Simulation summary

Crystal  Case  Theory  Remark  Result
p(2×2)-reconstructed Si(100) slab (initially adsorbate-free, tilted dimers) with Cl added at a surface density of 5.1 nm⁻²  recoil ejection of Cl from the surface, outermost Cl coordinated to 1 Si of the surface, kicked straight out along the normal, lateral cell area 1.18 nm², 0 K  RPBE on r²SCAN geometries  the same calculation in r2SCAN missed its lab check on differences between elements' cohesive energies  E_removal (neutral Cl to infinite separation, unrelaxed) 3.80 eV
(100)-oriented Si0.5Ge0.5 (2×1 reconstruction, starting termination of one H per dimer atom, subsequent HF uptake of 0.8 nm⁻²)  recoil ejection of GeH2 from the surface, kick along the outward normal to the group GeH2 as a whole, which has 1 Ge-Si and 1 Ge-Ge bonds to the surface and whose Ge lies 1.38 Å below the highest atom, 1.22 nm² cell at 0 K  RPBE on r²SCAN geometries  not checked against measurements  energy cost of removing a neutral GeH2 group with both fragment and surface held rigid 3.50 eV
rearranged form of amorphous SiO2 with F  recoil ejection of F from the surface, outermost F coordinated to 1 Si of the surface, kicked straight out along the normal, lateral cell area 1.45 nm², 0 K  HSE06 on r²SCAN geometries  not checked against measurements; a learned potential made the glass  E_removal (neutral F to infinite separation, unrelaxed) 6.95 eV